Computed values

DD-r2SCAN + one-dimensional multiphonon theory with HSE06 coupling gives a complex of a substitutional titanium impurity at the indium site and an indium-site vacancy in c-indium oxide (6-fold O-coordinated In site (mean distance 2.18 Å) and 6-fold O-coordinated In site (mean distance 2.19 Å), total magnetic moment 1 μB for q = +1 and 0 μB for q = 0) (remark: one charge is never the lowest (negative U); other routes probably dominate; such values missed their lab check badly, and real capture can be far faster) a direct nonradiative multiphonon electron capture cross section at room temperature, initial charge state +1 of 5.5e-17 cm².